Calculated properties

compound	space group	case	method	remark	surface energy [J m-2]
tetragonal ZrRhCuSi₂	#119	(100)-oriented surface, slab thickness = 7.5 Å	LDA	doubtful: it includes the strain energy of another functional's geometry	2.40
Sc3BiTe2	Immm	(001) surface, 12.4 Å film	HSE06	doubtful: it includes the strain energy of another functional's geometry	0.68
trigonal ordered Sr₀.₅Ca₀.₅AuZn	#164	(112̄0)-oriented surface, slab thickness = 9.0 Å	PBEsol	-	0.85
hexagonal CaLaRh₄In₂	#187	(112̄0)-oriented surface, slab thickness = 9.1 Å	optB88-vdW	doubtful: it includes the strain energy of another functional's geometry	1.23
La2AgAs	Cmcm	(001) surface, 8.8 Å film	PET-MAD-S 1.6 (machine-learned potential)	-	0.67
tetragonal Ba₂AgO₄	#139	(001)-oriented surface, slab thickness = 12.9 Å	optB86b-vdW	doubtful: it includes the strain energy of another functional's geometry	0.63
monoclinic Ti₅O₂	#15	(001)-oriented surface, slab thickness = 5.4 Å	r2SCAN+rVV10	doubtful: it includes the strain energy of another functional's geometry	2.36
PbSnS2	Pmmn	(100) surface, 6.2 Å film	WC	doubtful: it includes the strain energy of another functional's geometry	0.60
Ti3Pt3Ge2Si	Imm2	(100) surface, 8.3 Å film	PBEsol	-	2.20
monoclinic NiNbO₄	#12	(100)-oriented surface, slab thickness = 11.4 Å	r2SCAN	-	1.36
CaAlSiH	P3m1	(11-20) surface, 4.1 Å film	PET-MAD-S 1.6 (machine-learned potential)	-	1.03
monoclinic In₂GaP₂As	#8	(010)-oriented surface, slab thickness = 10.2 Å	SCAN+rVV10	doubtful: it includes the strain energy of another functional's geometry	0.77